compound & symmetry & theory & remark & formation energy [eV/atom] & lab value \\
\hline
ordered Ga$_{0.2}$Al$_{0.8}$Sb & Imm2 & DFT-PBEsol & - & -0.1 & - \\
BaAgGaSn$_2$ & I4mm & DFT-PBEsol & - & -0.5 & - \\
TiTa2Ru & I4/mmm & DFT-HSE06 & doubtful: it includes the strain energy of another functional's geometry & -0.4 & - \\
B1 Cu1 Mg1 Rh2 & P4/mmm, #123 & SevenNet-l3i5 (machine-learned potential) & - & -0.3 & - \\
TeO$_3$ & Pnna & r2SCAN+D3(BJ) & doubtful: it includes the strain energy of another functional's geometry & -0.9 & TeO3 (R-3c): formation enthalpy = -348 kJ/mol (298 K) \\
CaPdPtGe$_2$ & I$\bar{4}$m2 & optB86b-vdW & - & -0.7 & - \\
Ir4S3OCl4 & P3m1 & DFT (LDA) & - & -0.5 & - \\
InPS$_2$Se$_2$ & P1 & DFT (LDA) & - & -0.3 & - \\
Be$_4$Se$_3$O & P$\bar{4}$3m & r2SCAN+D4 & - & -1.2 & - \\
ordered Hf$_{0.75}$Zr$_{0.25}$Cl$_2$ & R3m & r2SCAN+rVV10 & doubtful: it includes the strain energy of another functional's geometry & -1.9 & - \\
Be2Si2Bi3Sb & C2 & DFT-PBEsol & - & 0.3 & - \\
CoSnSb & F$\bar{4}$3m & DFT-PBEsol & - & -0.1 & - \\
SOCl2 & P21/m & r2SCAN+D3(BJ) & - & -0.7 & - \\
BaAgSi$_6$ & P4/mmm & DFT-r2SCAN & - & 0.1 & - \\
HgSiTe & Pmn21 & DFT-r2SCAN & - & 0.2 & - \\
kesterite MgCu$_2$SnSe$_4$ & - & SevenNet-0 (machine-learned potential) & - & -0.5 & - \\
SnBeSeTe & P6$_3$mc & DFT-PBEsol & doubtful: it includes the strain energy of another functional's geometry & -0.3 & - \\
ZrTi3Ag2Cu2 & I4mm & DFT-PBEsol & - & -0.1 & - \\
CaSn2Te3 & P-3m1 & r2SCAN+SOC & - & -0.8 & - \\
Sr$_2$MgAs$_2$ & Cmc2$_1$ & DFT-PBEsol & - & -1.1 & - \\
B19 VPt & Pmma & DFT-HSE06 & - & -0.6 & - \\
VCoSi & F$\bar{4}$3m & DFT-r2SCAN & - & -0.5 & - \\
BaMgS$_2$ & Pmmn & DFT-r2SCAN & - & -2.1 & - \\
B$_6$NP$_5$ & P3m1 & DFT-r2SCAN & - & -0.4 & - \\
Ag$_4$Al$_4$S$_5$O$_3$ & P1 & optB88-vdW & doubtful: it includes the strain energy of another functional's geometry & -1.4 & - \\
NaLuPoTe & R-3m & DFT-r2SCAN & doubtful: it includes the strain energy of another functional's geometry & -1.4 & - \\
ScTiRe$_4$ & F$\bar{4}$3m & DFT-r2SCAN & - & -0.3 & - \\
TiNiCo$_5$ & P4/mmm & DFT-PBEsol & - & 0.2 & - \\
ordered Ga$_{0.4}$Al$_{0.6}$P$_{0.6}$As$_{0.4}$ & Imm2 & DFT-PBEsol & - & -0.5 & - \\
SnPt$_2$S$_4$Se$_2$ & P3m1 & DFT (LDA) & doubtful: it includes the strain energy of another functional's geometry & -0.4 & - \\
Pt2NiAl & P4/mmm & optB86b-vdW & - & -0.7 & - \\
GaAl2Sb3 & C2221 & PET-OMat-S (machine-learned potential) & - & -0.1 & - \\